Simulation summary

Task: estimate the PET-MAD-S 1.6+D3(BJ) (machine-learned potential) result for Sb4Se3S3 (Pmn21, no. 31) (-2.4% biaxial strain in the (010) plane, other dimensions held).
Answer: ΔE vs. the undeformed cell 8.048 meV per atom and mean in-plane stress σ∥ (positive = tensile) -2.185 GPa

Task: estimate the EDIP (force field) result for 6H-SiC (P63mc, no. 186) (+1.8% shear strain between [11-20] and [0001]).
Answer: ΔE vs. the undeformed cell 1.490 meV per atom and shear stress τ 2.550 GPa

Task: estimate the GFN1-xTB (tight binding) result for GaAl2As3 (I-4m2, no. 119) (+2% biaxial strain in the (001) plane, other dimensions held).
Answer: ΔE vs. the undeformed cell 7.325 meV per atom and mean in-plane stress σ∥ (positive = tensile) 2.513 GPa

Task: estimate the MACE-MPA-0 (machine-learned potential) result for Ni2GeSi (Pmc21, no. 26) (-1.2% biaxial strain in the (001) plane).
Answer: ΔE vs. the undeformed cell 2.136 meV per atom and mean in-plane stress σ∥ (positive = tensile) -2.232 GPa

Q: What does EAM (force field) give for NiAg (R-3m, no. 166) (+1% biaxial strain in the (11-20) plane)?
A: The ΔE vs. the undeformed cell is 1.717 meV per atom and the mean in-plane stress σ∥ (positive = tensile) is 1.896 GPa.

Q: What does DFT (PBE) give for Sn (Imma, no. 74) (-4.5% biaxial strain in the (001) plane, other dimensions held) (remark: doubtful)?
A: The ΔE vs. the undeformed cell is 52.46 meV per atom.

Task: estimate the MACE-MPA-0 (machine-learned potential) result for V2AlO4 (Fd-3m, no. 227) (+6.75% shear strain between [110] and [001]).
Answer: ΔE vs. the undeformed cell 5.364 meV per atom and shear stress τ 3.159 GPa

Task: estimate the MACE-MPA-0 (machine-learned potential) result for Gd2EuO3 (Imm2, no. 44) (+1.5% uniaxial strain along [100]).
Answer: ΔE vs. the undeformed cell 1.114 meV per atom and uniaxial stress (tension positive) 1.188 GPa

Q: What does DFT (PBE) give for ilmenite KSbO3 (+6.75% shear strain between [0001] and [11-20])?
A: The ΔE vs. the undeformed cell is 4.965 meV per atom and the shear stress τ is 1.479 GPa.

Q: What does PET-OMAD-S (machine-learned potential) give for Hf3Zr3Al6C10 (P3m1, no. 156) (+4.5% biaxial strain in the (11-20) plane)?
A: The ΔE vs. the undeformed cell is 55.98 meV per atom and the mean in-plane stress σ∥ (positive = tensile) is 15.72 GPa.

Task: estimate the PBE+D3(BJ) result for Ti2ReMoS8 (P3m1, no. 156) (+6.75% shear strain between [11-20] and [1-100]).
Answer: ΔE vs. the undeformed cell 11.33 meV per atom and shear stress τ 3.096 GPa

Task: estimate the DFT (PBEsol) result for BaPbHf2O6 (P4/mmm, no. 123) (-1.5% biaxial strain in the (001) plane) (remark: doubtful).
Answer: ΔE vs. the undeformed cell 8.615 meV per atom

Q: What does PET-OMat-S (machine-learned potential) give for HfTiB2 (Pmc21, no. 26) (-3% biaxial strain in the (001) plane)?
A: The ΔE vs. the undeformed cell is 32.27 meV per atom and the mean in-plane stress σ∥ (positive = tensile) is -15.36 GPa.

Q: What does rigid-ion Morse (force field) give for Mg3MnO4 (C2/m) (+1.5% uniaxial strain along [001])?
A: The ΔE vs. the undeformed cell is 1.583 meV per atom and the uniaxial stress (tension positive) is 3.406 GPa.

Q: What does BKS (force field) give for orthorhombic tridymite (SiO2) (C2221, no. 20) (+1.6% uniaxial strain along [100], other dimensions held)?
A: The ΔE vs. the undeformed cell is 0.742 meV per atom and the uniaxial stress (tension positive) is 1.035 GPa.

Q: What does MACE-MPA-0 (machine-learned potential) give for TiSi (Cmmm, no. 65) (-1% biaxial strain in the (010) plane)?
A: The ΔE vs. the undeformed cell is 1.789 meV per atom and the mean in-plane stress σ∥ (positive = tensile) is -2.161 GPa.